According to r2SCAN on HSE06 geometries, a pair made of a substitutional In impurity and interstitial Si (In_Si–Siᵢ) in Si (charge 0, spin 1/2, about Cs symmetry, nucleus: Si with 4 Si at 2.35 to 2.37 Å, 2.8 Å from the atom with the most spin) (remark: probably depends on the cell's size; the isotropic part lacks core polarization) has a ²⁹Si isotropic hyperfine coupling constant of -87.1 MHz and an axial spin-dipolar term b of the ²⁹Si A-tensor (A∥ = a_iso + 2b) of 0.36 MHz.

According to PBEsol on HSE06 geometries, interstitial H next to interstitial O in 4H-SiC (space group P63mc) (4H polytype, charge 0, spin 1/2, about C1 symmetry, nucleus: Si with 3 C at 1.83 to 1.89 Å and 1 O at 1.87 Å, with the most spin) (remark: this charge is never the stable one; the isotropic part lacks core polarization) has a ²⁹Si isotropic hyperfine coupling constant of -30.6 MHz and an axial spin-dipolar term b of the ²⁹Si A-tensor (A∥ = a_iso + 2b) of -20.4 MHz.